{"formula": "Bi1 Mo2 O8 Tl1", "sg": "I222", "xc": "r2SCAN", "DOS effective mass of electrons mde [m_0]": 4.01, "electron effective mass in the lightest direction [m_0]": 0.41, "CB to CB+1 separation ΔE at the CBM k-point [eV]": 0.53, "valence-band DOS effective mass [m_0]": 2.06, "hole effective mass in the lightest direction [m_0]": 0.46, "energy separation to the next band at the valence band maximum [eV]": 0.42}
{"formula": "Br1 Cu1 Te2", "sg": "P2_1/c", "xc": "r2SCAN+rVV10", "DOS effective mass of electrons mde [m_0]": 0.78, "electron effective mass in the lightest direction [m_0]": 0.54, "maximum directional electron effective mass [m_0]": 1.87, "CB to CB+1 separation ΔE at the CBM k-point [eV]": 0.63, "valence-band DOS effective mass [m_0]": 3.90, "hole effective mass in the lightest direction [m_0]": 1.18}
{"formula": "Li2ZnGeO4", "sg": "I-4m2", "xc": "r2SCAN", "DOS effective mass of electrons mde [m_0]": 0.41, "electron effective mass in the lightest direction [m_0]": 0.39, "maximum directional electron effective mass [m_0]": 0.48, "CB to CB+1 separation ΔE at the CBM k-point [eV]": 3.37, "valence-band DOS effective mass [m_0]": 4.96, "hole effective mass in the lightest direction [m_0]": 1.32}
{"formula": "In4 S1 Se1 Te4", "sg": "P1", "xc": "r2SCAN+rVV10", "DOS effective mass of electrons mde [m_0]": 0.17, "electron effective mass in the lightest direction [m_0]": 0.16, "maximum directional electron effective mass [m_0]": 0.20, "CB to CB+1 separation ΔE at the CBM k-point [eV]": 0.20, "valence-band DOS effective mass [m_0]": 0.84, "hole effective mass in the lightest direction [m_0]": 0.23}
{"formula": "As1 Li1 Sr1", "sg": "P6_3/mmc", "xc": "r2SCAN+rVV10", "DOS effective mass of electrons mde [m_0]": 1.323, "electron effective mass in the lightest direction [m_0]": 0.35, "maximum directional electron effective mass [m_0]": 1.076, "CB to CB+1 separation ΔE at the CBM k-point [eV]": 0.57, "valence-band DOS effective mass [m_0]": 0.85, "hole effective mass in the lightest direction [m_0]": 0.389}
{"formula": "O6 Sb1 Sr2 Y1", "sg": "R-3", "xc": "r2SCAN", "DOS effective mass of electrons mde [m_0]": 0.43, "electron effective mass in the lightest direction [m_0]": 0.42, "maximum directional electron effective mass [m_0]": 0.45, "CB to CB+1 separation ΔE at the CBM k-point [eV]": 1.53, "valence-band DOS effective mass [m_0]": 8.74, "hole effective mass in the lightest direction [m_0]": 3.10}
{"formula": "Bi1 Li1 Mn1", "sg": "P4/nmm", "xc": "r2SCAN+rVV10", "DOS effective mass of electrons mde [m_0]": 1.11, "electron effective mass in the lightest direction [m_0]": 0.54, "maximum directional electron effective mass [m_0]": 0.82, "CB to CB+1 separation ΔE at the CBM k-point [eV]": 0.00, "valence-band DOS effective mass [m_0]": 1.55, "hole effective mass in the lightest direction [m_0]": 0.51}
{"formula": "brannerite-type thorium titanate", "xc": "r2SCAN+rVV10", "DOS effective mass of electrons mde [m_0]": 3.59, "electron effective mass in the lightest direction [m_0]": 1.33, "maximum directional electron effective mass [m_0]": 31.57, "CB to CB+1 separation ΔE at the CBM k-point [eV]": 0.40, "valence-band DOS effective mass [m_0]": 4.18, "hole effective mass in the lightest direction [m_0]": 1.02}
{"formula": "Al2 Ca1 P2", "sg": "P6_3/mmc", "xc": "r2SCAN+rVV10", "DOS effective mass of electrons mde [m_0]": 1.49, "electron effective mass in the lightest direction [m_0]": 0.26, "maximum directional electron effective mass [m_0]": 2.91, "CB to CB+1 separation ΔE at the CBM k-point [eV]": 0.11, "valence-band DOS effective mass [m_0]": 0.36, "hole effective mass in the lightest direction [m_0]": 0.12}
{"formula": "InSiTe3", "sg": "R-3", "xc": "r2SCAN+rVV10", "DOS effective mass of electrons mde [m_0]": 1.38, "electron effective mass in the lightest direction [m_0]": 0.32, "maximum directional electron effective mass [m_0]": 0.79, "CB to CB+1 separation ΔE at the CBM k-point [eV]": 0.62, "valence-band DOS effective mass [m_0]": 5.36, "hole effective mass in the lightest direction [m_0]": 0.51}
{"formula": "Cu2 S2 Se1 Si1", "sg": "Imm2", "xc": "r2SCAN", "DOS effective mass of electrons mde [m_0]": 0.84, "electron effective mass in the lightest direction [m_0]": 0.16, "maximum directional electron effective mass [m_0]": 1.59, "CB to CB+1 separation ΔE at the CBM k-point [eV]": 1.80, "valence-band DOS effective mass [m_0]": 2.10, "hole effective mass in the lightest direction [m_0]": 0.37}
{"formula": "Na1 P1 Zn1", "sg": "Pnma", "xc": "r2SCAN", "DOS effective mass of electrons mde [m_0]": 1.33, "electron effective mass in the lightest direction [m_0]": 0.33, "maximum directional electron effective mass [m_0]": 1.17, "CB to CB+1 separation ΔE at the CBM k-point [eV]": 0.00, "valence-band DOS effective mass [m_0]": 1.33, "hole effective mass in the lightest direction [m_0]": 0.63}